{"formula": "Ni substituting for Ru at the Σ9 (221)[1-10] symmetric tilt grain boundary in CsCl-type RuAl", "case": "substituting on the most open Ru site, one solute atom per 0.80 nm²", "xc": "r2SCAN", "remark": "not checked against measurements", "segregation energy from a substitutional site in bulk RuAl (negative if bound) [eV]": 0.46}